First-principles data

Ba2Cu2SbO6 [C2/m] / r²SCAN+U / ΔH_f -1.91 eV atom⁻¹
C14H14Cl2N4Zn [P21] / r²SCAN+rVV10 / ΔH_f -0.12 eV atom⁻¹
BiMgTi(PO₄)₃ [R3c] / r2SCAN meta-GGA / V_zz(Bi) 2.01 ×10²¹ V/m² / EFG asymmetry parameter η at the Bi site 0.00 / absolute value of the nuclear quadrupole coupling constant of bismuth 20.5 MHz / position of the highest-frequency peak in the bismuth NQR spectrum 3.41 MHz / V_zz(Mg) -1.04 ×10²¹ V/m² / EFG asymmetry parameter η at the Mg site 0.00
Sr₂CaAg₂Al₇ [R-3m] / r2SCAN meta-GGA / ħω_p (intraband, unscreened) 4.64 eV / lowest unscreened intraband plasma energy over electric-field directions 3.83 eV / lowest plasmon frequency 12.19 eV / localised surface plasmon Q factor (−ε_1/ε_2) for 633 nm light 0.41 / α_s (opaque sample) 36 % / fraction of daylight transmitted by a 10-nm-thick film 23 %
SrFeZnGa₂ [P4/mmm] / r2SCAN meta-GGA / magnetization M 0.00 Bohr magnetons per atom
La3BiPO [P21/m] / r²SCAN+rVV10 / Bi 6p orbital occupancy per atom 3.8 / occupied Bi 6p band center relative to the Fermi level -2.04 eV / P 3p orbital occupancy per atom 3.8 / occupied P 3p band center relative to the Fermi level -2.69 eV / O 2p orbital occupancy per atom 4.7 / occupied O 2p band center relative to the Fermi level -5.07 eV
AuGaSn [P-1] / r2SCAN meta-GGA / absorption cross section per particle volume (C_abs/V) for a small sphere immersed in water, 400 to 700 nm 9.2 μm²/μm³ / absorption cross section per particle volume (C_abs/V) for a small sphere immersed in water, 700 to 1350 nm 3.0 μm²/μm³
FeRh₂ [Cm] / r2SCAN meta-GGA / magnetization M 0.00 Bohr magnetons per atom
Li2MgIn [Fm-3m] / r2SCAN meta-GGA / mean atoms-in-molecules (AIM) charge on Li 0.83 e / mean atoms-in-molecules (AIM) charge on Mg 0.99 e / mean atoms-in-molecules (AIM) charge on In -2.66 e
C₁₂H₂₄Ca₂CoN₆O₂₄ [P-1] / r²SCAN+U+rVV10 / electron mass 8° off the a-axis 20 mₑ
Ca₂TiReO₆ [P2₁/m] / r2SCAN meta-GGA / mean local plus induced spin moment per Re atom 2.47 Bohr magnetons
rhombohedral CdUO₄ / r2SCAN meta-GGA / calculated direct band gap with SOC 2.27 eV
TiTa2S6 [C2/m] / r²SCAN+rVV10 / elastic constant C46 30.5 GPa
BaTiSe₃ [C2/m] / r²SCAN+rVV10 / mean atomic volume 25.9 Å^3/atom
La₄AsTe₂S [P2/m] / r²SCAN+rVV10 / ΔH_f -2.02 eV atom⁻¹
KCo5Se8 [C2/m] / r²SCAN shifted to the HSE06 gap / calculated blueshift of the absorption onset from the bandgap 0.41 eV / energy at which direct absorption first reaches 10 per micrometre 0.98 eV / direct optical absorption coefficient α at λ = 589 nm 55 per μm / ideal solar conversion efficiency of a 0.5 micron thick PV cell without phonon-assisted absorption 12.9 %
ErCo₄B [P6/mmm] / r2SCAN meta-GGA / reflectance at 450 nm 53 % / reflectance at 550 nm 58 % / reflectance at 633 nm 62 % / reflectance at 650 nm 62 %
MgFeCr₄O₈ [Cm] / r²SCAN+U / elastic constant C44 63.4 GPa / elastic constant C55 67.7 GPa / elastic constant C66 72.9 GPa / elastic constant C15 -12.7 GPa / elastic constant C25 22.0 GPa / elastic constant C35 9.5 GPa
Mn₂Br₃F [C2/m] / HSE06 hybrid DFT / calculated lowest direct bandgap 4.36 eV
Tl2Ag2SnTe4 [Fmm2] / r²SCAN+rVV10 / mean atoms-in-molecules (AIM) charge on Tl 0.49 e / mean atoms-in-molecules (AIM) charge on Ag 0.13 e / mean atoms-in-molecules (AIM) charge on Sn 0.79 e / mean atoms-in-molecules (AIM) charge on Te -0.51 e
Mg₂TiO₄ [Pbam] / r²SCAN+SOC / magnitude of the valence-band spin splitting 0.00 meV / spin-splitting coefficient α_VB 0.00 eV Å / spin-orbit-induced spin splitting in the conduction band 0.00 meV / linear spin-splitting coefficient of the conduction band 0.00 eV Å
Sr₆RhPd [C2/m] / r²SCAN+rVV10 / imaginary part of the interband dielectric function at 0.5 eV 53 / imaginary part of the interband dielectric function at 0.75 eV 43 / imaginary part of the interband dielectric function at 1 eV 27 / imaginary part of the interband dielectric function at 1.25 eV 19 / imaginary part of the interband dielectric function at 1.5 eV 14 / imaginary part of the interband dielectric function at 2 eV 8.6
Y2SnS [R3m] / r2SCAN meta-GGA / mean atomic volume 24.9 Å^3/atom
SrCaMg₂Cl₈ [P2/m] / r²SCAN+rVV10 / average electron effective mass 0.57 mₑ